Simulation summary

| crystal | space group | functional | remark | result |
|---|---|---|---|---|
| cesium barium phosphide (CsBaP) | No. 129 | MACE-MPA-0 (machine-learned potential) | - | bulk elastic modulus 16 GPa |
| Pb4MgSe4Te | No. 107 | PET-OMat-S (machine-learned potential) | - | minimum optical phonon frequency ω_min at the Γ point (imaginary modes negative) -117.9 cm-1 |
| Gd6GeTe3Se2 | C2/m | MACE-MPA-0 (machine-learned potential) | not the ground state | enthalpy of formation -1.54 eV/atom |
| silver aluminum telluride (AgAlTe2) | No. 38 | r²SCAN+D4 | - | optical reflectance for 589 nm light 27.97 %; refractive index n (λ = 589 nm) 3.189; extinction coefficient at 589 nm 0.401; refractive index n (λ = 193 nm) 1.478; extinction coefficient at 193 nm 2.062 |
| Nb10Sn7 | P-31m | PET-OMat-S (machine-learned potential) | without LO-TO splitting | highest-frequency Γ mode without LO–TO splitting 247 cm-1 |
| CO2 | Cmce | MACE-MPA-0 (machine-learned potential) | doubtful: it includes the strain energy of another functional's geometry | enthalpy of formation -1.47 eV/atom |
| iridium ruthenium oxide (IrRuO3) | No. 221 | BEEF-vdW | doubtful | electronic density of states near the Fermi level (within about 0.2 eV) 1.268 states/eV per atom; spin polarisation near the Fermi level -40.73 %; maximum atom-resolved spin moment 1.979 μB |
| C5H6N2S5 | No. 2 | r²SCAN+D3(BJ) | - | volume per atom 13.9 Å³ per atom |